First-principles data

r²SCAN+rVV10 predicts that (1-ethyl-1,4-cyclohexadiene)(ethylbenzene)ruthenium adsorbed on a full inhibitor layer of pyridine (bound by pyridine → pyridine*; 2.5 per nm²), less one molecule per cell, on clean Ru(0001) surface (1.57 nm² cell) has a nearest-neighbour distance from the molecule's C to surface Ru of 2.18 Å, a Ru height of the precursor above the pristine layer's top heavy atom of 1.8 Å and a Bader net charge of the adsorbate of -0.33 e.